crystal, functional, density of states within about 0.4 eV of the Fermi level [states/eV per atom]
D019 WIr3, r2SCAN+SOC, 0.552